gaseous Ti(CH3NCH2)(N(CH3)2)Cl2 by ωB97M-V//ωB97X-D3(BJ) → ground-state spin multiplicity 2
gaseous Fe(cod)⁻, anion of: (1,5-cyclooctadiene)iron by ωB97M-V//ωB97X-D3(BJ) (remark: a ground state's spin is unsure; spin-contaminated; more diffuse functions might bind the anion more) → ground-state spin multiplicity 4
gaseous NiF(iPr-amd), name: (N,N'-diisopropylacetamidinato)fluoronickel by ωB97M-V//ωB97X-D3(BJ) → ground-state spin multiplicity 3
gaseous MnCp(CO)2(OH2)⁻, in loosely held pieces, anion of: aquadicarbonyl(cyclopentadienyl)manganese by ωB97M-V//ωB97X-D3(BJ) → ground-state spin multiplicity 2
gaseous Co(NH2)Cp by ωB97M-V//ωB97X-D3(BJ) → ground-state spin multiplicity 4
gaseous W(CO)5(SMe2)⁺, cation of: pentacarbonyl(dimethyl sulfide)tungsten by ωB97M-V//ωB97X-D3(BJ) → ground-state spin multiplicity 2
gaseous Mn(OH)(Me-amd)⁻, anion of: (N,N'-dimethylacetamidinato)(hydroxo)manganese by ωB97M-V//ωB97X-D3(BJ) (remark: spin-contaminated) → ground-state spin multiplicity 5
gaseous Cu(CH3O)(dmap), dmap: 1-dimethylamino-2-propoxide by ωB97M-V//ωB97X-D3(BJ) → ground-state spin multiplicity 2
gaseous MnCp(CO)(NH3)⁺, cation of: ammine(carbonyl)(cyclopentadienyl)manganese by ωB97M-V//ωB97X-D3(BJ) (remark: a ground state's spin is unsure) → ground-state spin multiplicity 6
gaseous PdCpH⁺, rearranged, cation of: (cyclopentadienyl)hydridopalladium by ωB97M-V//ωB97X-D3(BJ) → ground-state spin multiplicity 2